Calculated properties

cubic Sc2O3 (Ia-3), F on O's site, charge +1, atom: Sc with 5 O at 2.03 to 2.14 Å and 1 F at 2.25 Å, 2.3 Å from the defect; DFT (r2SCAN); ground-state Bader charge of Sc 2.08 e; defect-induced change in the Bader charge on scandium 0.01 e
GaP (gallium phosphide) (F-43m), Sc substituting for Ga at the (110) antiphase boundary, after shear displacement parallel to the boundary plane, starting from the ideal structure, defect charge q = 0; r2SCAN (VASP); Bader charge on Sc at the site closest to the fault plane 1.6 e; distance from Sc on the site closest to the fault plane to its nearest P neighbor 2.495 Å; Sc off-site displacement (site nearest the fault plane) 0.25 Å; Bader charge of Sc far from the fault 1.7 e; minimum Sc–P distance far from the fault plane 2.513 Å; distance of the Sc atom from its ideal site in the bulk-like region far from the fault 0.00 Å
CdTe (cadmium telluride) (F-43m), Sc_Cd at the (111) intrinsic stacking fault, net charge +1 e; DFT (r2SCAN); Bader charge on Sc at the site closest to the fault plane 1.70 e; d_min(Sc–X) at the site nearest the fault plane, X = any neighboring atom 2.812 Å; Bader charge of Sc far from the fault 1.70 e; nearest-neighbor distance of Sc far from the fault 2.81 Å
one scandium atom on an unsupported 1T-phase PtSe2 monolayer with one selenium vacancy on the upper side, at the site where it settles coming from above; r2SCAN+rVV10; Bader charge of Sc 1.63 e; Hirshfeld spin moment of Sc 0.13 Bohr magnetons; total magnetic moment 1 Bohr magnetons; minimum Sc–Pt separation 2.49 Å
InSb (indium antimonide) (F-43m), Sc_In at the (111) intrinsic stacking fault, net charge 0 e; r2SCAN (VASP); Bader charge on Sc at the site closest to the fault plane 1.6 e; distance from Sc on the site closest to the fault plane to its nearest Sb neighbor 2.851 Å; Sc off-site displacement (site nearest the fault plane) 0.03 Å; Bader charge of Sc far from the fault 1.6 e; minimum Sc–Sb distance far from the fault plane 2.848 Å; distance of the Sc atom from its ideal site in the bulk-like region far from the fault 0.01 Å
GaAs (gallium arsenide) (F-43m), Sc substituting for Ga at the (110) antiphase boundary, after shear displacement parallel to the boundary plane, starting from the ideal structure, defect charge q = 0; r2SCAN (VASP); Bader charge on Sc at the site closest to the fault plane 1.6 e; distance from Sc on the site closest to the fault plane to its nearest As neighbor 2.583 Å; Sc off-site displacement (site nearest the fault plane) 0.24 Å; Bader charge of Sc far from the fault 1.6 e; minimum Sc–As distance far from the fault plane 2.591 Å; distance of the Sc atom from its ideal site in the bulk-like region far from the fault 0.00 Å
one Sc atom on free-standing graphene with a 21.8° tilt boundary of pentagons and heptagons, where it lands; r2SCAN+rVV10; Bader charge of Sc 1.34 e; minimum Sc–C separation 2.30 Å
ZnSe (zinc selenide) (F-43m), Sc_Zn at the (111) intrinsic stacking fault, net charge +1 e; DFT (r2SCAN); Bader charge on Sc at the site closest to the fault plane 1.79 e; d_min(Sc–X) at the site nearest the fault plane, X = any neighboring atom 2.565 Å; Bader charge of Sc far from the fault 1.78 e; nearest-neighbor distance of Sc far from the fault 2.564 Å
one Sc atom on free-standing pristine monolayer 1T-TiS2, where it lands; r2SCAN+rVV10; Bader charge of Sc 1.73 e; minimum Sc–S separation 2.32 Å; minimum Sc–Ti separation 3.39 Å
CdS (cadmium sulphide) (P63mc), Sc substituting for Cd at the I2 intrinsic stacking fault on (0001), net charge +1 e; DFT (r2SCAN); Bader charge on Sc at the site closest to the fault plane 1.86 e; d_min(Sc–X) at the site nearest the fault plane, X = any neighboring atom 2.465 Å; Bader charge of Sc far from the fault 1.86 e; nearest-neighbor distance of Sc far from the fault 2.466 Å
amorphous Si3N4 with one added Sc atom, net charge 0, mean of per-cell minimum-energy sites; DFT (r2SCAN) (remark: a learned potential made the glass; the guest binds to a flaw of the glass in some cells; charge or spin leaves the guest in some cells); Bader charge of Sc 1.77 e; total magnetic moment 1 Bohr magnetons
Rh (rhodium metal) (Fm-3m), substitutional Sc solute on the Rh site at a coherent (111) twin boundary; DFT (r2SCAN); Bader charge on Sc at the site closest to the fault plane 1.56 e; d_min(Sc–X) at the site nearest the fault plane, X = any neighboring atom 2.71 Å; Bader charge of Sc far from the fault 1.57 e; nearest-neighbor distance of Sc far from the fault 2.701 Å; relaxation volume at a bulk-like site far from the fault plane 4.0 Å^3